Calculated properties

alpha-Al2O3 (R-3c), La on Al's site next to a vacancy of O, in its lowest form at each charge; DD-r2SCAN (remark: not checked against measurements); trap level E_t − E_v (+1/0) 5.94 eV; pressure coefficient of the (+1/0) charge transition level with respect to the valence band edge 3 meV/GPa; pressure derivative of the (+1/0) level depth below the conduction-band minimum 48 meV/GPa
m-ZrO2, La–Nb complex (La_Zr–Nb_Zr), charge-state-specific ground-state geometry; r²SCAN (remark: the pair may not be bound; not checked against measurements); trap level E_t − E_v (-1/-2) 3.89 eV; pressure coefficient of the (-1/-2) charge transition level with respect to the valence band edge 30 meV/GPa; pressure derivative of the (-1/-2) level depth below the conduction-band minimum -29 meV/GPa
zincblende ZnS (F-43m, cubic), Ru substitutional on Zn; r2SCAN with HSE06 band edges (remark: less sure for a partly filled d or f shell; the host's gap may be too narrow); trap level E_t − E_v (+2/+1) 0.69 eV; trap depth E_c − E_t (+2/+1) 2.69 eV; trap level E_t − E_v (+1/0) 1.47 eV; trap depth E_c − E_t (+1/0) 1.91 eV; trap level E_t − E_v (0/-1) 2.20 eV; trap depth E_c − E_t (0/-1) 1.17 eV
HfZrO4 (Pc), vacancy of Hf, net spin 0 μB at charge -2 and 1 μB at charge -3, in a metastable form at charge -3; HSE06 (remark: one charge is never the lowest (negative U)); trap level E_t − E_v (-2/-3) 2.17 eV; trap depth E_c − E_t (-2/-3) 3.45 eV
quartz (SiO2) (P3221, trigonal), C–S complex (C_O–S_O), charge-state-specific ground-state geometry; DD-r2SCAN (remark: not checked against measurements); trap level E_t − E_v (+1/0) 5.42 eV; pressure coefficient of the (+1/0) charge transition level with respect to the valence band edge 52 meV/GPa; pressure derivative of the (+1/0) level depth below the conduction-band minimum 77 meV/GPa
Ta_HfV_S defect pair in a free-standing 1T-HfS2 monolayer; HSE06 (remark: depends on the cell's size; the carrier is lower when delocalised; such values missed their lab check); trap level E_t − E_v (0/-1) 2.46 eV; trap depth E_c − E_t (0/-1) -0.27 eV; (0/-1) charge transition level relative to the vacuum level -4.60 eV; trap level E_t − E_v (-1/-2) 2.82 eV; trap depth E_c − E_t (-1/-2) -0.63 eV; (-1/-2) charge transition level relative to the vacuum level -4.24 eV
monoclinic HfO2, hafnium–oxygen divacancy (V_Hf–V_O), O site type: 3 × Hf at mean 2.08 Å, spin polarization 0 μB at q = 0 and 1 μB at q = -1, metastable minimum used for q = 0; HSE06 (remark: one charge is never the lowest (negative U)); trap level E_t − E_v (0/-1) 1.85 eV; trap depth E_c − E_t (0/-1) 3.87 eV
A-La2O3, Ba substitutional on La; HSE06 (remark: r2SCAN misplaces the host's 4f levels; the host's gap may be too narrow; not checked against measurements); trap level E_t − E_v (+1/-1) 1.09 eV; trap depth E_c − E_t (+1/-1) 4.14 eV